Computed values

r2SCAN+rVV10 predicts that the reaction Zr(NH2)2* + 2 F* → Zr vacancy + ZrF2(NH2)2(g) at a top Zr atom (originally bonded to 6 F; already out on the surface, 6.4 Å from its lattice site) on fluorinated m-ZrO2(-111) with 18.0 F/nm² (in a rebuilt form of the surface, 1.33 nm² cell) (remark: not checked against measurements; a state may be metastable; includes a rearrangement of the surface; the surface has many rebuilt forms, and lower ones may exist; the surface is metastable, as it has a lower form) has an energy to desorb the etch product of 3.37 eV.